Simulation summary

dissociative attachment of a free electron to RhOBr2 (gas phase, products RhBr2⁻ and O); r²SCAN-D4//ωB97X-D3(BJ) (remark: not checked against measurements); thermodynamic threshold (T = 0 K): 0.86 eV
gas-phase ion-pair formation e⁻ + nBu → CH3CH2CH2CH⁺ (rearranged) + H⁻ + e⁻, parent molecule: butyl radical; r²SCAN-D4//ωB97X-D3(BJ) (remark: not checked against measurements); thermodynamic threshold (T = 0 K): 10.05 eV
fragmentation of an isolated GaCl(OH) molecule into GaCl⁻ and OH upon electron attachment; ωB97M-V//ωB97X-D3(BJ) (remark: not checked against measurements); thermodynamic threshold (T = 0 K): 1.82 eV
gas-phase ion-pair dissociation e⁻ + CF2Cl2 → CF2Cl⁺ + Cl⁻ + e⁻; r²SCAN-D4//ωB97X-D3(BJ) (remark: not checked against measurements); thermodynamic threshold (T = 0 K): 8.31 eV
gas-phase dissociative electron attachment e⁻ + SnEt → Sn + C2H5⁻; PBE0-D3(BJ)//ωB97X-D3(BJ) (remark: not checked against measurements; an atom's spin-orbit lowering may be too small); thermodynamic threshold (T = 0 K): 2.39 eV
the gas-phase ion-pair formation e⁻ + SnCl(NH2)2 → SnCl(NH2)⁺ + NH2⁻ + e⁻; r²SCAN-D4//ωB97X-D3(BJ) (remark: not checked against measurements); thermodynamic threshold (T = 0 K): 9.64 eV
gas-phase dissociative ionization e⁻ + AlMe2(OiPr) → AlMe2 + OiPr⁺ (rearranged) + 2 e⁻; CCSD(T)//ωB97X-D3(BJ) (remark: not checked against measurements); thermodynamic threshold (T = 0 K): 10.85 eV
gas-phase dissociative ionization e⁻ + InMe(PH3) → In(PH3) + CH3⁺ + 2 e⁻; PBE0-D3(BJ)//ωB97X-D3(BJ) (remark: not checked against measurements); thermodynamic threshold (T = 0 K): 12.14 eV
electron-impact fragmentation of NiPr2 gas into the positive ion CH3CHNCH(CH3)2⁺ and the negative ion CH3⁻, parent molecule: diisopropylaminyl radical; B2GP-PLYP-D3(BJ)//ωB97X-D3(BJ) (remark: not checked against measurements); thermodynamic threshold (T = 0 K): 9.19 eV
electron-impact fragmentation of In(OAc)2 gas into the positive ion In(OAc)⁺ and the negative ion OAc⁻; ωB97M-V//ωB97X-D3(BJ) (remark: not checked against measurements); thermodynamic threshold (T = 0 K): 7.75 eV
the gas-phase dissociative electron attachment e⁻ + CH2ClCH2Cl → CH2ClCHCl + H⁻, parent molecule: 1,2-dichloroethane; CCSD(T)//ωB97X-D3(BJ) (remark: not checked against measurements); thermodynamic threshold (T = 0 K): 3.42 eV
fragmentation of an isolated Pt(CO)2(NH3) molecule into Pt(CO)(NH3)⁻ and CO upon electron attachment; r²SCAN-D4//ωB97X-D3(BJ) (remark: not checked against measurements); thermodynamic threshold (T = 0 K): 0.43 eV
gas-phase dissociative electron attachment e⁻ + CuH(vtms) → Cu(vtms) + H⁻, vtms: vinyltrimethylsilane; PBE0-D3(BJ)//ωB97X-D3(BJ) (remark: not checked against measurements); thermodynamic threshold (T = 0 K): 2.82 eV
gas-phase ion-pair formation e⁻ + SnCl(NMe2) → Sn(NMe2)⁺ + Cl⁻ + e⁻; ωB97M-V//ωB97X-D3(BJ) (remark: not checked against measurements); thermodynamic threshold (T = 0 K): 6.87 eV
formation of the loosely bound complex Al(NH3)⁻ and a free H atom by DEA to AlH(NH3) in the gas phase; ωB97M-V//ωB97X-D3(BJ) (remark: not checked against measurements); thermodynamic threshold (T = 0 K): 3.10 eV
gas-phase DI channel e⁻ + Al(GeH3)Cl2 → 2e⁻ + Al(GeH3)Cl⁺ + Cl; ωB97M-V//ωB97X-D3(BJ) (remark: not checked against measurements); thermodynamic threshold (T = 0 K): 11.72 eV